First-principles data

Crystal; Symmetry; System; Theory; Result
Si2GeO6; C2; -3% isotropic strain within the (001) plane; vdW-DF2; volume 12.6 Å³/atom
SnSi2O6; C2; +2.4% isotropic strain within the (100) plane; GW (G₀W₀@PBE); calculated lowest direct bandgap 6.309 eV
Hg2PF; R3m; under 1.5 GPa; MACE-MPA-0 (machine-learned potential); volume 23.8 Å³/atom
WMoS2Se2; -; freestanding sheet, +0.8% uniaxial strain along the shortest lattice vector; r2SCAN meta-GGA; ionisation energy 5.73 eV